Calculations on K₄PbO₄ (P1̄) with a fit to the RPA's screening (on r2SCAN's bands) yield a reciprocal screening length of 1.27 Å⁻¹.
Calculations on bismuth oxide (R3̄c) with a fit to the RPA's screening (on r2SCAN's bands) yield a reciprocal screening length of 1.31 Å⁻¹.
With a fit to the RPA's screening (on r2SCAN's bands), we obtain for lanthanum fluoride (Pnma) a reciprocal screening length of 1.44 Å⁻¹.
With a fit to the RPA's screening (on r2SCAN's bands), we obtain for Rb3Y2(AsO4)3 (Ia-3d) a reciprocal screening length of 1.36 Å⁻¹.
With a fit to the RPA's screening (on r2SCAN's bands), we obtain for Rb₃SeS₂ (Immm) a reciprocal screening length of 1.15 Å⁻¹.
Calculations on niobium dioxyfluoride (P4₂/m) with a fit to the RPA's screening (on r2SCAN's bands) yield a reciprocal screening length of 1.21 Å⁻¹.
Calculations on Zn2Ti3O8 (P-4) with a fit to the RPA's screening (on r2SCAN's bands) yield a reciprocal screening length of 1.29 Å⁻¹.
Calculations on indium vanadate-V with a fit to the RPA's screening (on r2SCAN's bands) yield a reciprocal screening length of 1.43 Å⁻¹.
With a fit to the RPA's screening (on r2SCAN's bands), we obtain for Ga2O3 (Immm) a reciprocal screening length of 1.47 Å⁻¹.
With a fit to the RPA's screening (on r2SCAN's bands), we obtain for Tl₂Cd₃Te₄ (P4̄m2) a reciprocal screening length of 1.13 Å⁻¹.
With a fit to the RPA's screening (on r2SCAN's bands), we obtain for Ba₅(BO₃)₃Br (C222₁) a reciprocal screening length of 1.34 Å⁻¹.
With a fit to the RPA's screening (on r2SCAN's bands), we obtain for magnesium sulfide (P4̄3m) a reciprocal screening length of 1.15 Å⁻¹.